Within HSE06 hybrid DFT, interstitial O near the interface of amorphous Al2O3 on amorphous InGa3Zn2O8 (1.2 Å into the amorphous Al2O3 from interface 2, bonded to 1 Ga + 1 O + 1 Zn at charge +2, bonded to 2 Al + 1 Zn at charge -2) (remark: one site in one model; this method missed its lab check) is found to have an isotropic hyperfine coupling constant A_iso of the 17O nucleus with the most spin density, charge state -1 of -58.4 MHz.
Within PBEsol on rescaled r2SCAN geometries, a self-supporting film (orientation (001), thickness 0.59 nm) of niobium monoarsenide (I41md) (asymmetric slab of 4 atomic layers, ordered H adlayer (8.3 atoms/nm²) on the Nb-terminated top surface) (remark: this method missed its lab check on elements' work functions) is found to have a (Φ_top + Φ_bottom)/2 of 5.13 eV.
adsorbed MoO2Cl2 on Si(111):Cl with every surface Si site bearing one Cl (molecular adsorption, coverage 0.87 nm⁻²) was studied in RPBE-D3//r2SCAN+rVV10 (remark: not checked against measurements), where its E_slab+ads − E_slab − E_ads,free equals -0.31 eV.
Within HSE06 on r2SCAN geometries, an O atom (bonded to 1 In and 3 Zn at 1.92 to 2.12 Å) in low-density a-InGaZnO4 (ρ = 5.53 g/cm³) (sample 3, generated by quenching, no defect introduced) (remark: such values missed their lab check; a learned potential made the glass; the sign means little, as η is near 1) is found to have a ¹⁷O quadrupole coupling C_Q (eQV_zz/h) of 1.47 MHz.
Within ωB97M-V without VV10//ωB97X-D3(BJ), gaseous Si(NCO)3 (name: tris(isocyanato)silicon) (remark: not checked against measurements) is found to have a rotationally averaged electronic polarisability in the static limit of 14.2 Å^3.
Within non-spin-polarized r2SCAN+rVV10//rev-vdW-DF2, CH3N(a) → CH3(a) + N(a) on the Rh(111) facet (remark: the same calculation in rev-vdW-DF2 missed its lab check; these minima needn't be the lowest) is found to have an ETS − E_min, with min the local minimum just before the transition state of 1.511 eV and a transition-state energy relative to the local minimum just after it on the reaction path of 1.172 eV.
Within r2SCAN meta-GGA, the fcc Cu(001) junction with an O areal density of 3.5 × 10¹⁸ m⁻² between the two Cu leads (bottom-to-top order, close-packed directions parallel) (remark: this method missed its lab check; an idealized interface) is found to have a work of separation along the weakest cleavage plane of 2.52 J m⁻².
Mg on Ga's site in beta-Ga2O3 (C2/m) (on the Ga site with 6 O neighbours at a mean 2.00 Å, net spin 2 μB at charge +1 and 1 μB at charge 0, in a metastable form at charge 0) was studied in HISS (remark: the carrier changes its orbital on the way; from an extrapolated curve; such barriers missed their lab check, and real ones can be far lower), where its classical electron capture barrier at charge +1 from the configuration coordinate diagram equals 1.26 eV.